When the reaction BOCl(g) + e⁻ → BO⁻(g) + Cl(g) is calculated with ωB97M-V//ωB97X-D3(BJ) (remark: not checked against measurements), the thermochemical threshold energy at 0 K is 2.60 eV.